Calculated properties

| compound | space group | functional | transverse sound velocity vt of the polycrystalline aggregate [km s⁻¹] | ΘD (elastic) [K] |
|---|---|---|---|---|
| monoclinic MgZnGe2O6 | C2/c, No. 15 | MACE-MPA-0 (machine-learned potential) | 2.968 | 427.8 |
| orthorhombic gallium aluminum antimonide (GaAl2Sb3) | Imm2, No. 44 | r2SCAN | 2.673 | 286.4 |